Formula; Space group; Case; Theory; E_vac − E_CBM [eV]; experimental value
NiO8P2Sr2(010); P21/c; outermost layer Sr, subsurface O, from the bulk band edges; r2SCAN+U; 1.50; -
Ba5CrN5(110); C2/m; outermost layer N, subsurface Ba and Ba, from the bulk band edges; r2SCAN+rVV10; 2.09; -
Rb3PO4; Pnma; (100) surface, ending in O over 2 Rb, from the bulk band edges; r²SCAN; 0.67; -
Y3Si5ON9; Pbcm; (010) surface, ending in SiO (out of SiON2) over 2 N, from the bulk band edges; HSE; 2.52; -
ZrTiO4; P2/c; (010) surface, ending in 2 O over Zr, from the bulk band edges; HSE; 4.23; -
C14H16N2O8Zn; P-1; (010) surface, ending in half a plane of H over 2 H and O, from the bulk band edges; r2SCAN+rVV10; 3.44; -
F3In2(100); C2/m; outermost layer In, subsurface F, from the bulk band edges; r²SCAN; 3.55; -
corundum-type In2S3(10-11); -; outermost layer S, subsurface In, from the bulk band edges; HSE; 5.81; -
C12H8Cl2CoN4S2(110); P-1; outermost layer half a plane of H, subsurface H, from the bulk band edges; r2SCAN+rVV10; 3.78; -
AgF5Si(110); C2/c; outermost layer F, subsurface Ag, from the bulk band edges; HSE; 3.26; -
CdHgTe2(01-18); R3m; outermost layer CdTe (out of CdHgTe2), subsurface CdHgTe2, from the bulk band edges; HSE; 5.07; -
NiMnO2F2; P2/c; (010) surface, ending in 2 F over Ni, from the bulk band edges; HSE; 4.19; -
BaTiO3; Amm2; (100) surface, ending in TiO2 over BaO, from the bulk band edges; r²SCAN; 4.07; BaTiO3 (phase not stated): electron affinity = 3.82 eV (conduction band minimum relative to vacuum)
Ag2GeO3; P212121; (010) surface, ending in Ag over O and AgGe, from the bulk band edges; r²SCAN; 5.69; -
SeTeZn2(30-1); Cm; outermost layer SeTeZn2 (out of Zn3Te2Se2), subsurface Zn, from the bulk band edges; HSE; 3.75; -
AsBiS3(101); Pnma; outermost layer S, subsurface AsS and S, from the bulk band edges; HSE; 4.90; -